Calculated properties

amorphous HfO2 with 6.7×10¹⁴ OH/cm², (cyclopentadienyl)trimethoxohafnium adsorbed on a full inhibitor layer of acetic acid (bound by AcOH + OH* → C2H3O2* + H2O; 6.7 per nm²), less one molecule per cell,, supercell area of 1.19 nm² by transition-state theory on HSE06-D3(BJ)//r²SCAN+rVV10 (remark: not checked against measurements; one patch of a glass that a learned potential made; with estimated vibrations) => Arrhenius desorption activation energy of the intact molecule at 250 °C 0.72 eV, log10 of the molecular desorption rate constant in s⁻¹ at 150 °C 9.7, log10 of the molecular desorption rate constant in s⁻¹ at 250 °C 11.4, log10 of the molecular desorption rate constant in s⁻¹ at 350 °C 12.5